Computed values

At the hybrid DFT (HSE06) level, YScCu6 in No. 123 shows a bulk modulus of 89 GPa.